At the r2SCAN meta-GGA level, Gd3SbO7 in Cmcm shows an energy separation to the next valence band of the same spin of 0.06 eV.
At the r2SCAN meta-GGA level, La5Au4Ga in P4/mmm shows a reflection dip wavelength λ_dip of 690 nm and a reflectivity at the dip of 59 %.
At the r²SCAN+rVV10 level, InSb in P42/mnm shows an EFG tensor eigenvalue Vzz for In of 4.20 ×10²¹ V/m², a η of the EFG at In of 0.01, an unsigned quadrupole coupling constant (QCC) of In of 78.4 MHz, a frequency of the uppermost In NQR line of 13.1 MHz, an EFG tensor eigenvalue Vzz for Sb of 0.59 ×10²¹ V/m² and a η of the EFG at Sb of 0.14.
At the r2SCAN meta-GGA level, NbVAl in Imma shows a maximum integrated spin magnetization within an atomic sphere of 0.77 μB.
At the HSE06 hybrid DFT level, olivine-type Yb2ZnS4 shows a max abs(m) in Yb atomic spheres of 0.97 μB.
According to r2SCAN meta-GGA, NbMo2Cr in F-43m has a volume-specific absorption cross-section σ_abs/V of a small sphere in H₂O (400–700 nm) of 8.8 μm²/μm³ and a volume-specific absorption cross-section σ_abs/V of a small sphere in H₂O (700–1350 nm) of 3.1 μm²/μm³.
According to r²SCAN+rVV10, Sr4AsNTe in Cmcm has a mean net atomic charge of Sr from Bader analysis of 1.40 e, a mean net atomic charge of As from Bader analysis of -2.08 e, a mean net atomic charge of N from Bader analysis of -2.00 e and a mean net atomic charge of Te from Bader analysis of -1.54 e.
At the r2SCAN meta-GGA level, PtCuAl in C2/m shows a mean net atomic charge of Pt from Bader analysis of -2.05 e, a mean net atomic charge of Cu from Bader analysis of -0.01 e and a mean net atomic charge of Al from Bader analysis of 2.06 e.